Simulation summary

The (10-10) surface of MoPd5 [P-62m] (4.1 Å film) was studied in N12 (remark: doubtful: it includes the strain energy of another functional's geometry), where its γ_surf equals 1.98 J/m².